DFT results

According to r²SCAN+rVV10, atomic N adsorbed on bare W(110) (coverage 0.88 per nm²) has a minimum N-W distance between adsorbate N and surface W of 1.95 Å.